Computed values

Task: estimate the HSE06 on r2SCAN geometries result for an O atom (bonded to 2 In and 1 Ga; to 1 In, 1 Ga and 1 Zn without the defect; 3.77 Å from the defect) at interstitial H (charge +1; as a hydroxyl; nearest metals In at 2.6 Å, In at 2.7 Å, Ga at 3.0 Å, Ga at 3.1 Å and Zn at 3.1 Å) in amorphous InGaZnO4 of low density (5.24 g/cm³) (remark: such values missed their lab check; a learned potential made the glass).
Answer: quadrupole coupling C_Q of ¹⁷O -2.70 MHz